## ordered Al$_{0.75}$Ga$_{0.25}$Sb$_{0.5}$As$_{0.5}$ in #35
DFT-PBEsol results
formation energy: -0.22 eV/atom

## InGa2B2Sb5 in R3m, (11-20) surface, 4.1 Å film
DFT-r2SCAN results
mean distance to the nearest neighbour: 2.385 Å
distance between the film's outermost nuclei: 3.163 Å
shortest distance between two atoms: 2.188 Å

## Cr3Si-type Nb$_3$Pt, $\mathrm{W_{Pt}}$ defect, 1 in 8
DFT-r2SCAN results
lattice constant a: 5.178 Å
mean distance from the doped site to its 12 nearest neighbours: 2.878 Å
change in volume per atom: 0.385 %

## AlB$_3$N$_2$P$_2$ in #8
evGW0@r2SCAN results
onset of strong absorption (10 per μm): 3.620 eV
reflectance at 589 nm: 19.93 %
refractive index at 589 nm: 2.613
extinction coefficient at 589 nm: 0.000
refractive index at 193 nm: 2.647
extinction coefficient at 193 nm: 1.329

## PtNi$_2$, (001)-oriented film, about 11 Å thick, with Co for the outermost Ni
PBEsol+DMFT results
computed band gap: 0.00 eV

## Ti$_2$GeO$_6$ in #15
SG4 results
remark: doubtful
hole mass (harmonic mean over directions): 6.960 m_e

## Ba$_2$CaTi$_3$F$_{18}$ in #71
DFT-r2SCAN results
density: 2.698 g/cm³
mean distance to the nearest neighbour: 1.945 Å
lattice constant a: 6.092 Å
lattice constant b: 8.683 Å
lattice constant c: 18.63 Å
mean distance from Ba to its 6 nearest neighbours: 2.561 Å

## Tl$_2$Cu$_2$HfSe$_4$ in #12
DFT-PBEsol results
shear modulus (Hill average): 21.59 GPa
Young's modulus (Hill average): 56.03 GPa
Poisson's ratio (Hill average): 0.297
longitudinal speed of sound in a polycrystal: 2.969 km/s
transverse speed of sound in a polycrystal: 1.595 km/s
elastic Debye temperature: 188.1 K